DFT results

With DD-PBE0, we obtain for rhombohedral Ba2AsPS6 (R3) (in the unit cell of Ca2AsPS6) a calculated smallest direct gap of 2.530 eV.